Calculated properties

Formula, Space group, Functional, ΔHf [eV per atom]
K2InGaSn4, "Cc, monoclinic", r²SCAN, -0.26
Sc2CuSb, "I4/mmm, tetragonal", r²SCAN, -0.52
BiInSe2, "R-3m, rhombohedral", r²SCAN, -0.43
Ca2YC6, "C2/m, monoclinic", r²SCAN, -0.22
Cu2In3Al, P4/nmm, r²SCAN, -0.08
Na2N, "P4/nmm, tetragonal", rev-vdW-DF2, -0.06
Li3Ti4PdPt3In3Sn, "Cm, monoclinic", r2SCAN+rVV10, -0.71
Cs9Mg4P4, Cmmm, r²SCAN, -0.52